Calculated properties

formula & space group & method & result & lab value \\
\hline
orthorhombic CoP & - & r2SCAN+D4 & elastic constant C33 337 GPa; elastic constant C44 112 GPa; elastic constant C66 126 GPa & - \\
Nb2CAs MAX phase & P63/mmc & MS2 & longitudinal elastic wave velocity 7.01 km/s; transverse sound velocity vt 4.03 km/s; Debye temperature (ΘD) 548 K & Debye temperature 520 K (211 MAX phase, calorimetric) \\
antifluorite Na2Te & - & vdW-DF3-opt2 & cell length a 7.253 angstrom & a = 7.294 Å (C1) \\
Th3Si2 & P4/mbm & revPBE & cell length a 7.874 angstrom; cell length c 4.179 angstrom & a = 7.835, c = 4.154 Å (tetragonal) \\